First-principles data

| compound | system | theory | mean bond length from La to the ligand's sulfuryl O [Å] | mean bond length from La to water [Å] | number of hydrogen bonds donated to the outer waters | number of hydrogen bonds accepted from the outer waters |
|---|---|---|---|---|---|---|
| aqueous [La(SO4)2(H2O)7]⁻ | capped square antiprismatic, singlet, ligand bound by 2 sulfuryl O; ligand, in any protonation state: sulfate | B3LYP-D4/C-PCM with 12 explicit outer waters | 2.590 | 2.689 | 9 | 12 |
| aqueous species La(SO4)(H2O)8⁺ | capped square antiprismatic, singlet, ligand bound by 1 sulfuryl O; ligand, in any protonation state: sulfate | B3LYP-D4/C-PCM with 12 explicit outer waters | 2.513 | 2.693 | 13 | 9 |